First-principles data

With PBEsol+U, we obtain for DyCo3B2 (space group P6/mmm) (remark: doubtful) a density of states within about 0.2 eV of the Fermi level of 0.515 states/eV per atom.

With PBEsol+SOC, we obtain for LiZr2Mo (space group P4/mmm) a density of states within about 0.2 eV of the Fermi level of 1.178 states/eV per atom and a mean Fermi velocity of 2.675 10⁵ m/s.

Calculations on Y₃TiO (space group Pm-3m, cubic) (in the unit cell of Y₃ZrO) with r²SCAN yield a density of states within about 0.2 eV of the Fermi level of 0.829 states/eV per atom, a spin polarisation near the Fermi level of -21.49 %, a shear modulus (Hill average) of 40.52 GPa, a Young's modulus (Hill average) of 102.1 GPa, an elastic constant C11 of 101.0 GPa and an elastic constant C12 of 55.72 GPa.

Calculations on Hf₃Sc₂In₃ (space group Immm, orthorhombic) with HSE03 yield a density of states within about 0.2 eV of the Fermi level of 0.460 states/eV per atom.

Calculations on NiCu₄S₅ (space group I-4, tetragonal) with HSE yield a density of states within about 0.2 eV of the Fermi level of 0.463 states/eV per atom.

With r²SCAN, we obtain for Zr2V2B3 (space group C2/m) (-1% biaxial strain in the (010) plane) a density of states within about 0.2 eV of the Fermi level of 0.562 states/eV per atom, an energy relative to the unstrained cell of 2.482 meV/atom and a mean in-plane stress, positive in tension of -2.919 GPa.

With GFN1-xTB (tight binding), we obtain for GeC (space group P3m1, trigonal) (remark: doubtful: it relaxed to a cell whose proportions differ from the given one's by over 8%) a density of states within about 0.2 eV of the Fermi level of 0.214 states/eV per atom.

Calculations on FeCo₅Pd (space group R3m, rhombohedral) (uniaxial strain ∥ [11-20]: -2.4%) with GGA-PBEsol yield a density of states within about 0.2 eV of the Fermi level of 1.078 states/eV per atom, a spin polarisation near the Fermi level of -63.75 %, a largest spin moment on one atom of 2.438 μB, an energy relative to the unstrained cell of 5.908 meV/atom and a uniaxial stress, positive in tension of -7.240 GPa.

Calculations on FeAgO4 (space group I-4) (-0.8% biaxial strain in the (100) plane) with r²SCAN yield a density of states within about 0.2 eV of the Fermi level of 0.341 states/eV per atom, a spin polarisation near the Fermi level of 60.98 % and a largest spin moment on one atom of 1.101 μB.

Calculations on Ta₃VN₅ (space group Cm, monoclinic) with LDA yield a density of states within about 0.2 eV of the Fermi level of 0.291 states/eV per atom.

With HSE, we obtain for La₂Ru₂PbSi (space group P4mm, tetragonal) a density of states within about 0.2 eV of the Fermi level of 0.700 states/eV per atom.

With r²SCAN-L, we obtain for RuCuAl₃ (space group I4mm, tetragonal) ([110], [001] shear strain component = +6.75%) a density of states within about 0.2 eV of the Fermi level of 0.266 states/eV per atom, an energy relative to the unstrained cell of 20.75 meV/atom and a shear stress of 7.327 GPa.

With MS-B86bl, we obtain for Ga4Bi3Sb (space group I4mm) (on the lattice of In4Bi3Sb) (remark: doubtful) a density of states within about 0.2 eV of the Fermi level of 0.364 states/eV per atom.

Calculations on MgIr₂CoC (space group P4/mmm, tetragonal) with r²SCAN yield a density of states within about 0.2 eV of the Fermi level of 0.287 states/eV per atom, a spin polarisation near the Fermi level of -47.77 %, a shear modulus (Hill average) of 107.6 GPa, a Young's modulus (Hill average) of 278.1 GPa, an elastic constant C11 of 506.7 GPa and an elastic constant C12 of 160.6 GPa.

Calculations on Ru₄PdGa₅ (space group P4/mmm, tetragonal) with LDA yield a density of states within about 0.2 eV of the Fermi level of 0.690 states/eV per atom.

With HSE03, we obtain for BaYCu2Ge2 (space group P-3m1) a density of states within about 0.2 eV of the Fermi level of 0.385 states/eV per atom.

With GGA-PBEsol, we obtain for VTaSiC₃ (space group P3m1, trigonal) (uniaxially strained by +1% along [1-100], zero transverse strain) a density of states within about 0.2 eV of the Fermi level of 0.464 states/eV per atom, an energy relative to the unstrained cell of 1.222 meV/atom and a uniaxial stress, positive in tension of 3.445 GPa.

With HSE, we obtain for Ti₅Ta (space group P-62m, hexagonal) (uniaxially strained by +2.4% along [0001], zero transverse strain) a density of states within about 0.2 eV of the Fermi level of 1.020 states/eV per atom, an energy relative to the unstrained cell of 8.071 meV/atom and a uniaxial stress, positive in tension of 6.086 GPa.

Calculations on IrCu₅ (space group R32, rhombohedral) (-2.25% equibiaxial strain in (10-10)) with LDA yield a density of states within about 0.2 eV of the Fermi level of 0.454 states/eV per atom.

Calculations on Sr₂CuWO₆ (space group I4/m, tetragonal) (-0.75% equibiaxial strain in (100)) with GGA-PBEsol yield a density of states within about 0.2 eV of the Fermi level of 0.317 states/eV per atom, an energy relative to the unstrained cell of 1.156 meV/atom and a mean in-plane stress, positive in tension of -1.762 GPa.

With r²SCAN, we obtain for Mn₂TiS₄ (space group Cm, monoclinic) (-0.8% equibiaxial strain in (001)) a density of states within about 0.2 eV of the Fermi level of 0.310 states/eV per atom, a spin polarisation near the Fermi level of 47.26 %, a largest spin moment on one atom of 4.312 μB, an energy relative to the unstrained cell of 1.230 meV/atom and a mean in-plane stress, positive in tension of -0.948 GPa.

With BEEF-vdW, we obtain for Ba₃BiAs₄ (space group Immm, orthorhombic) (uniaxial strain ∥ [001]: +1.5%) (remark: doubtful) a density of states within about 0.2 eV of the Fermi level of 0.348 states/eV per atom.

Calculations on NiLi₈ (space group I4/mmm, tetragonal) with SG4 yield a density of states within about 0.2 eV of the Fermi level of 0.444 states/eV per atom.

Calculations on MoNi4 (space group I4/m) (+2% biaxial strain in the (110) plane) with LAK yield a density of states within about 0.2 eV of the Fermi level of 1.003 states/eV per atom.